First-principles data

When the (Fᵢ–Cl_{O}) defect complex in baddeleyite (zirconia) (charge 0, on the O site with 3 Zr at 2.05 to 2.16 Å) is calculated with DFT (r2SCAN) (remark: such values missed their lab check), the initial-state ΔBE(O 1s) vs. defect-free crystal (single atom at r = 3.3 Å from defect center) is -0.15 eV, the initial-state ΔBE(O 1s) vs. defect-free crystal (single atom at r = 3.8 Å from defect center) is -0.14 eV, the initial-state ΔBE(O 1s) vs. defect-free crystal (single atom at r = 3.9 Å from defect center) is -0.04 eV and the mean initial-state O 1s binding energy shift of 2 atoms at 4.3 Å from the defect centre, relative to the pristine crystal is 0.24 eV.

When an F atom (bonded to Mo; F-Mo 1.82 Å; one of 4 alike) of intact adsorbed MoF6 on F-terminated amorphous Al₂O₃ (7.2 F nm⁻²) (coverage 0.90 per nm²) is calculated with r²SCAN ΔSCF on r²SCAN+rVV10 geometries (remark: not checked against measurements; one small patch, and a learned potential made the glass; the surface is metastable, as it has a lower form; at best metastable, as a reacted form is lower), the initial-state contribution to the F 1s core-level shift relative to F bonded to Mo in gas-phase MoF₆ is 1.33 eV.

When iPrOH adsorbed on TiN(111), with a full layer of O in the places of the next N, and H on one O in three (coverage 1.08 per nm², intact) is calculated with r²SCAN+rVV10 (remark: not checked against measurements; an idealized termination), the adsorption energy E_ads (negative = exothermic) is -0.84 eV.

When the electron-impact fragmentation of PBr₂ gas into the cation PBr⁺ and the atomic anion Br⁻ is calculated with ωB97M-V//ωB97X-D3(BJ) (remark: not checked against measurements), the thermodynamic threshold energy at 0 K is 8.29 eV.

We ran r²SCAN ΔSCF on r²SCAN+rVV10 geometries on a C atom (bonded to H, 2 C and Ru, and to Mo of the surface; one of 2 alike) of intact adsorbed RuCp2 on adsorbate-free Mo (110) facet (coverage 0.89 per nm²) (remark: not checked against measurements; partly dissociated, with a bond stretched by over 18%) and found that its ΔBE(C 1s) vs. C bonded to H, 2 C and Ru in RuCp2(g) after adding Φ of the adsorbate-free surface is -1.14 eV, its initial-state part of the C 1s shift (relative to C bonded to H, 2 C and Ru in gaseous RuCp2, after adding the adsorbate-free surface's work function) is 1.42 eV and its final-state (screening) part of the C 1s shift (relative to C bonded to H, 2 C and Ru in gaseous RuCp2, after adding the adsorbate-free surface's work function) is -2.56 eV.

We ran r²SCAN+rVV10 on monoclinic P21/c HfO₂ with 6.25% cation-site B doping and 1.56% of O sites vacant for charge compensation (stress-free, one quasi-random Hf30B2O63 cell) (remark: not checked against measurements) and found that its ⟨ε∞⟩ is 4.42.

When the reaction Al(iPr-amd)I2* → Al(iPr-amd)I* + I* on Al/Co-terminated CoAl(110) (iPr-amd: N,N'-diisopropylacetamidinate) is calculated with rev-vdW-DF2 (remark: the program warned about an electronic state), the Al-I separation at the saddle point for the dissociating bond is 3.58 angstrom, the modulus of the imaginary harmonic frequency of the transition structure on a rigid slab is 21 1/cm, the Bader charge on the adsorbate in the transition state (net) is 0.21 e and the ZPE correction to Ea,fwd is -0.01 eV.

When gaseous Ti(OH) (name: hydroxotitanium) is calculated with ωB97X-D3(BJ) (remark: a ground state's spin is unsure), the titanium–oxygen distance is 1.845 angstrom.